At the r2SCAN + SOC level, W2MnRbO8 (space group No. 12) shows a magnetic anisotropy constant of 1.24 MJ/m³ and a magnetic anisotropy energy of 1.6 meV per magnetic atom.